First-principles data

[GGA-PBE] Pt2GeSi [No. 26], +0.75% (001) biaxial strain: unit-cell parameter a = 3.715 Å, length of lattice vector b = 6.160 Å, lattice parameter c = 5.696 Å, density ρ = 12.51 g/cc, mean NN distance = 2.455 Å, shortest Pt nearest-neighbour distance = 2.408 Å
[r²SCAN] In2PSb [No. 156]: density ρ = 5.241 g/cc, mean NN distance = 2.635 Å, unit-cell parameter a = 4.390 Å, lattice parameter c = 7.258 Å, average nearest-neighbor distance at the 4-coordinate P site = 2.625 Å
[PET-MAD-S 1.6+D3(BJ) (machine-learned potential)] sodium strontium tin oxide Na2SrSnO4 [No. 187], uniaxial [0001] strain of +1.6%: average volume per atom = 15.8 Å³/atom
[r²SCAN] copper indium tin oxide CuIn2SnO6 [No. 187] (remark: doubtful: it includes the strain energy of another functional's geometry): formation enthalpy = -1.44 eV per atom
[r²SCAN] barium aluminum silicide BaAlSi [No. 187] (remark: without LO-TO splitting): maximum zone-center phonon frequency (no LO-TO splitting) = 417 1/cm
[GGA-PBE] InAgSi2O6 [No. 121], under 4 GPa: relative volume change = -1.763 %
[rev-vdW-DF2] WReS2Te2 [No. 156]: density of states within about 0.2 eV of the Fermi energy = 0.490 states/eV per atom
[GFN1-xTB (tight binding)] TiMoS2Se2 [No. 156], uniaxial [1-100] strain of -0.5% (remark: doubtful: it relaxed to a cell whose proportions differ from the given one's by over 8%): elastic strain energy = 0.138 meV per atom, longitudinal stress in uniaxial tension (+) or compression (−) = -0.538 GPa
[GGA-PBE] Te2MoO9 [No. 123], under 5 GPa: density of states within about 0.4 eV of the Fermi energy = 0.163 states/eV per atom
[GGA-PBE] platinum palladium silicide PtPdSi [No. 189] (remark: without LO-TO splitting): maximum zone-center phonon frequency (no LO-TO splitting) = 370 1/cm
[GGA-PBEsol] manganese ruthenium platinum carbide Mn6RuPtC2 [No. 123], fixed Mn6RuPtN2 cell (remark: doubtful): net magnetization = 0.79 μ_B/atom
[LDA] hafnium titanium vanadium nitride HfTi2V3N6 [No. 12]: density of states within about 0.4 eV of the Fermi energy = 0.571 states/eV per atom
[GW (G0W0@PBE)] magnesium zinc oxide Mg3ZnO4 [No. 47], uniaxial [100] strain of -3%: calculated band-gap energy = 5.42 eV
[revPBE] Sn2GeC [No. 115], -2% (001) biaxial strain: density of states within about 0.2 eV of the Fermi energy = 0.169 states/eV per atom, average electron speed at the Fermi level = 4.050 10⁵ m/s
[GGA-PBEsol] strontium magnesium titanium oxide SrMgTi2O6 [No. 121] (remark: without LO-TO splitting): maximum zone-center phonon frequency (no LO-TO splitting) = 812 1/cm
[HSE] calcium boride CaB6 [No. 221], under biaxial strain of +2.4% in the (110) plane, other dimensions fixed (remark: doubtful: the step to a band edge, which was taken from another method's bands, may not hold here): calculated minimum direct band gap = 0.587 eV; vs lab value: unstrained CaB6 (Pm-3m): band gap = 1.0 eV (at X point, approximate, ARPES)